V$_{3}$WIr$_{4}$ (Cmmm, No. 65) by DFT-r2SCAN (remark: metallic, and in good metals electrons carry most of the heat) => bulk/shear modulus ratio 2.12, longitudinal elastic wave velocity (v$_{l}$) 5.51 km/s, shear sound velocity 2.97 km/s, mean sound velocity v$_{m}$ 3.31 km/s, Debye temp. 409 K, minimum lattice thermal conductivity κ$_{min}$ 1.1 W/(m K)
MnV3(PO4)4 (Pm) by r²SCAN+U => bulk/shear modulus ratio 1.35, longitudinal elastic wave velocity (v$_{l}$) 6.06 km/s, shear sound velocity 3.70 km/s, mean sound velocity v$_{m}$ 4.09 km/s, Debye temp. 539 K, minimum lattice thermal conductivity κ$_{min}$ 1.5 W/(m K)
wolframite-type MnWO4 by r²SCAN+U => bulk/shear modulus ratio 2.55, longitudinal elastic wave velocity (v$_{l}$) 5.42 km/s, shear sound velocity 2.75 km/s, mean sound velocity v$_{m}$ 3.08 km/s, Debye temp. 405 K, minimum lattice thermal conductivity κ$_{min}$ 1.2 W/(m K)
Cs2Mg(SCN)4·2H2O (C2/c) by r²SCAN+rVV10 => bulk/shear modulus ratio 2.35, longitudinal elastic wave velocity (v$_{l}$) 3.45 km/s, shear sound velocity 1.80 km/s, mean sound velocity v$_{m}$ 2.01 km/s, Debye temp. 232 K, minimum lattice thermal conductivity κ$_{min}$ 0.59 W/(m K)
Y$_{4}$Pt$_{2}$Zn (R-3m, No. 166) by DFT-r2SCAN (remark: metallic, and in good metals electrons carry most of the heat) => bulk/shear modulus ratio 2.77, longitudinal elastic wave velocity (v$_{l}$) 3.95 km/s, shear sound velocity 1.95 km/s, mean sound velocity v$_{m}$ 2.19 km/s, Debye temp. 226 K, minimum lattice thermal conductivity κ$_{min}$ 0.53 W/(m K)
pseudobrookite MgTi$_{2}$O$_{5}$ by DFT-r2SCAN => bulk/shear modulus ratio 2.25, longitudinal elastic wave velocity (v$_{l}$) 8.80 km/s, shear sound velocity 4.65 km/s, mean sound velocity v$_{m}$ 5.20 km/s, Debye temp. 689 K, minimum lattice thermal conductivity κ$_{min}$ 2.0 W/(m K)
C$_{6}$H$_{2}$CaO$_{4}$S (Pbcm, No. 57) by r²SCAN+rVV10 => bulk/shear modulus ratio 3.44, longitudinal elastic wave velocity (v$_{l}$) 5.81 km/s, shear sound velocity 2.66 km/s, mean sound velocity v$_{m}$ 3.00 km/s, Debye temp. 392 K, minimum lattice thermal conductivity κ$_{min}$ 1.2 W/(m K)
YAgSn$_{2}$Se$_{4}$ (P2/m, No. 10) by r²SCAN+rVV10 => bulk/shear modulus ratio 2.38, longitudinal elastic wave velocity (v$_{l}$) 3.98 km/s, shear sound velocity 2.07 km/s, mean sound velocity v$_{m}$ 2.31 km/s, Debye temp. 234 K, minimum lattice thermal conductivity κ$_{min}$ 0.52 W/(m K)
MgGaAlTe$_{2}$Se$_{2}$ (P1, No. 1) by r²SCAN+rVV10 => bulk/shear modulus ratio 1.88, longitudinal elastic wave velocity (v$_{l}$) 3.69 km/s, shear sound velocity 2.06 km/s, mean sound velocity v$_{m}$ 2.29 km/s, Debye temp. 224 K, minimum lattice thermal conductivity κ$_{min}$ 0.47 W/(m K)
Ca$_{2}$BiF$_{2}$ (I4/mmm, No. 139) by DFT-r2SCAN (remark: metallic, and in good metals electrons carry most of the heat) => bulk/shear modulus ratio 2.06, longitudinal elastic wave velocity (v$_{l}$) 4.12 km/s, shear sound velocity 2.24 km/s, mean sound velocity v$_{m}$ 2.49 km/s, Debye temp. 272 K, minimum lattice thermal conductivity κ$_{min}$ 0.64 W/(m K)
Ca$_{8}$PdAu$_{5}$ (I-4, No. 82) by DFT-r2SCAN (remark: metallic, and in good metals electrons carry most of the heat) => bulk/shear modulus ratio 3.11, longitudinal elastic wave velocity (v$_{l}$) 3.14 km/s, shear sound velocity 1.49 km/s, mean sound velocity v$_{m}$ 1.68 km/s, Debye temp. 168 K, minimum lattice thermal conductivity κ$_{min}$ 0.39 W/(m K)
Sc$_{6}$GeAs$_{2}$S$_{3}$ (C2/m, No. 12) by DFT-r2SCAN (remark: metallic, and in good metals electrons carry most of the heat) => bulk/shear modulus ratio 1.45, longitudinal elastic wave velocity (v$_{l}$) 6.50 km/s, shear sound velocity 3.90 km/s, mean sound velocity v$_{m}$ 4.31 km/s, Debye temp. 479 K, minimum lattice thermal conductivity κ$_{min}$ 1.1 W/(m K)
Cr$_{2}$CoGe (F-43m, No. 216) by DFT-r2SCAN (remark: metallic, and in good metals electrons carry most of the heat) => bulk/shear modulus ratio 2.18, longitudinal elastic wave velocity (v$_{l}$) 5.21 km/s, shear sound velocity 2.78 km/s, mean sound velocity v$_{m}$ 3.11 km/s, Debye temp. 398 K, minimum lattice thermal conductivity κ$_{min}$ 1.1 W/(m K)
Sc2Ti2BiSb (I4mm) by DFT-r2SCAN (remark: metallic, and in good metals electrons carry most of the heat) => bulk/shear modulus ratio 1.78, longitudinal elastic wave velocity (v$_{l}$) 4.60 km/s, shear sound velocity 2.61 km/s, mean sound velocity v$_{m}$ 2.90 km/s, Debye temp. 308 K, minimum lattice thermal conductivity κ$_{min}$ 0.70 W/(m K)
NpSe$_{2}$Br$_{2}$ (C2/m, No. 12) by r²SCAN+rVV10 => bulk/shear modulus ratio 1.82, longitudinal elastic wave velocity (v$_{l}$) 2.24 km/s, shear sound velocity 1.26 km/s, mean sound velocity v$_{m}$ 1.40 km/s, Debye temp. 133 K, minimum lattice thermal conductivity κ$_{min}$ 0.27 W/(m K)
Hf$_{2}$Pd$_{2}$InBi (I-42d, No. 122) by DFT-r2SCAN => bulk/shear modulus ratio 2.26, longitudinal elastic wave velocity (v$_{l}$) 4.14 km/s, shear sound velocity 2.19 km/s, mean sound velocity v$_{m}$ 2.45 km/s, Debye temp. 261 K, minimum lattice thermal conductivity κ$_{min}$ 0.61 W/(m K)